{"formula": "tungsten semicarbide", "sg": "No. 162", "case": "chlorine trapped by the tungsten vacancy, Cl adjacent to 3 W and 5 C, with off-site displacement of host C", "xc": "r²SCAN", "shortest Cl-W interatomic distance [angstrom]": 2.35, "shortest Cl-C interatomic distance [angstrom]": 2.73, "off-center displacement of Cl from the vacancy at the nearest ideal W site [angstrom]": 1.00, "distance from Cl to the nearest C vacancy [angstrom]": 1.9}